When khatyrkite (Al₂Cu) (+1.2% isotropic strain within the (100) plane) is calculated with SevenNet-0 (machine-learned potential), the E_strained − E_unstrained is 0.729 meV/atom and the avg. in-plane stress (+ = tension) is 0.630 GPa.
When MgPb₃S₂Se₂ [R3m] is calculated with PET-MAD-S 1.6 (machine-learned potential), the single-crystal elastic constant C44 is 38.55 GPa, the Voigt-Reuss-Hill Poisson ratio ν_VRH is 0.294, the polycrystalline longitudinal elastic wave velocity v_l is 3.611 km/s, the polycrystalline shear wave velocity is 1.952 km/s and the Debye temperature derived from elastic moduli is 219.5 K.